Simulation summary

| Crystal | Symmetry | Functional | Calculated Eg [eV] |
|---|---|---|---|
| orthorhombic Ti3Sn7O20 | Cmmm, No. 65 | DD-r2SCANH with spin-orbit coupling | 4.03 |
| ZnIn4P4S | R3m | HSE06+D3 | 1.49 |